DFT results

According to DFT (r2SCAN), YSi$_{2}$N$_{3}$ in Amm2, No. 38 has a volume of 12.7 Å³ per atom.

According to r²SCAN+rVV10, PtAu2O5 in P-1 has a density of 11.33 g/cm³, an energy above competing phases of 93 meV/atom and a cohesive energy of 3.77 eV/atom.

At the r²SCAN+rVV10 level, Ag2Hg2GeO5 in P-4 shows a density of 8.48 g/cm³, an energy above competing phases of 73 meV/atom, a cohesive energy of 3.35 eV/atom and a states at Fermi level of 0.13 per eV per atom.

At the DFT (r2SCAN) level, hafnium tungsten nitride (Hf$_{3}$WN$_{6}$) in Ia$\bar{3}$, No. 206 shows an energy of formation of -1.44 eV per atom.

According to DFT (r2SCAN), Ni2NbSi in P21 has a volume of 12.4 Å³ per atom.

At the DFT (r2SCAN) level, cobalt vanadium nitride (CoVN$_{2}$) in Pna2$_{1}$, No. 33 shows a density of 5.34 g/cm³, a cohesive energy of 5.28 eV/atom and a states at Fermi level of 0.258 per eV per atom.

According to r²SCAN+rVV10, CuPtS2 in I41/amd has an energy of formation of -0.20 eV per atom.

At the DFT (r2SCAN) level, the Fe-Rh-Pd compound Fe$_{8}$Rh$_{3}$Pd in Immm, No. 71 shows a net moment of 2.29 μB per atom.

At the r²SCAN+U level, titanium tantalum oxide (Ti$_{2}$TaO$_{6}$) in P$\bar{4}$2$_{1}$m, No. 113 shows a bulk modulus of 227 GPa.

At the r²SCAN+U level, copper iron rhodium oxide (Cu$_{3}$FeRh$_{4}$O$_{9}$) in Cmc2$_{1}$, No. 36 shows a volume of 11.4 Å³ per atom.

At the r²SCAN+rVV10 level, tantalum platinum telluride (TaPtTe$_{3}$) in C2/m, No. 12 shows a volume of 27.3 Å³ per atom.

According to DFT (r2SCAN), zirconium titanium chromium germanide (ZrTi$_{2}$Cr$_{3}$Ge$_{3}$) in Amm2, No. 38 has a bulk modulus of 121 GPa.

At the r²SCAN+DMFT at 600 K with a fixed double counting level, manganese iron platinum boride (MnFe$_{3}$PtB$_{4}$) in P4$_{2}$mc, No. 105 (double counting: fixed, kelvin: 600) shows a magnetic ions' share of the states at the poorer edge of the gap by DMFT, taken as 0 if there is no gap or a wide band sets it of 0.00 %.

According to r²SCAN+rVV10, the (102) facet of HgGeSb$_{2}$ in I$\bar{4}$2d, No. 122 has a surface energy of 0.52 J/m².

According to r²SCAN+U, Li2Ba8Mn2WTe3O24 in R3m has a largest atomic moment of 4.19 μB, a magnetisation of 0.00 T and a lead of parallel spins over the best other order of -8 meV per magnetic atom.

At the r²SCAN+U level, nickel manganite in Cm, No. 8 shows a largest atomic moment of 3.96 μB, a magnetisation of 0.93 T and a lead of parallel spins over the best other order of -40 meV per magnetic atom. Measurements on NiMn2O4 (spinel, Fd-3m) find a saturation moment per atom of 0.25 μB.

According to r²SCAN+rVV10, bismuth oxide in Cm, No. 8 has a density of 8.46 g/cm³ and a cohesive energy of 3.88 eV/atom. When Bi2O3 (P21/c) is measured, the cohesive energy is 3.61 eV per atom (heats of formation). When Bi2O3 (α (bismite), P21/c) is measured, the density is 9.371 g/cm³ (298 K, X-ray density).

At the DFT (r2SCAN) level, aluminum carbide (Al$_{2}$C) in Pa$\bar{3}$, No. 205 shows a density of 3.07 g/cm³, an energy above competing phases of 662 meV/atom, a cohesive energy of 4.44 eV/atom and a states at Fermi level of 0.24 per eV per atom.

According to hybrid DFT (HSE06), barium yttrium sulfide (Ba$_{2}$Y$_{2}$S$_{5}$) in P2$_{1}$/m, No. 11 has a volume of 27.2 Å³ per atom.

According to DFT (PBEsol), magnesium chromium titanium nitride (Mg$_{3}$CrTi$_{2}$N$_{6}$) in P2/c, No. 13 has an energy of formation of -1.20 eV per atom.

At the r²SCAN+rVV10 level, the V-Cu-Bi compound VCu$_{2}$Bi in I4/mmm, No. 139 shows a largest atomic moment of 1.22 μB, a magnetisation of 0.00 T and a size of the spin polarisation at Fermi level of 0.00 %.

At the DFT (r2SCAN) level, copper scandium oxide (Cu$_{5}$ScO$_{4}$) in Pc, No. 7 shows a largest atomic moment of 0.56 μB, a magnetisation of 0.00 T, a size of the spin polarisation at Fermi level of 0.00 % and a lead of parallel spins over the best other order of -48 meV per magnetic atom.

At the r²SCAN+U level, lithium manganese oxide (LiMn$_{3}$O$_{4}$) in Cmmm, No. 65 shows a volume of 10.2 Å³ per atom.

At the DFT (r2SCAN) level, sodium calcium selenide (NaCa$_{2}$Se) in P4/nmm, No. 129 shows a volume of 33.5 Å³ per atom.